r2SCAN-D4/SMD//B3LYP-D4 gives the aqueous cleavage of the Si-O bond of SiF3-OSi(OH)3 (a cluster model of SiO2) by water (4 further explicit waters, in pure water, associative path) (remark: this method missed its lab check) a Gibbs energy barrier at 25 °C (largest rise from the reactants or any minimum reached first) of 38.8 kJ/mol and a log10 of the Eyring rate per bond in s⁻¹ (25 °C, in pure water) of 6.0.